crystal & case & method & remark & energy difference ΔE relative to the bulk tetragonal rutile (P42/mnm) phase [meV per cation] & energy of the bulk counterpart above bulk rutile (P42/mnm) [meV per cation] \\
\hline
a free-standing (111) film of 6 cation layers cut from brookite (Pbca) TiO2 & indexed on a 9.2 × 5.4 × 5.1 Å cell, bare & one-shot HSE06 on r2SCAN+rVV10 orbitals and geometries & not checked against measurements; these methods wrongly put other TiO2 phases below rutile & 123.9 & -42.7 \\